Calculated properties

1. Hf3ZrSe8, sheet, uniaxially strained by +3% along a shortest lattice vector: r2SCAN electron affinity 5.01 eV
2. MoTe2, sheet: PBE0@PBE electron affinity 3.01 eV